crystal	space group	theory	remark	energy of mixing from TiRhZn and TiRhCu in the Cmcm structure [meV/atom]
monoclinic Ti2Rh2ZnCu	C2/m, no. 12	DFT (PBEsol)	doubtful: the cell and its end members may not have kept one structure	-6.262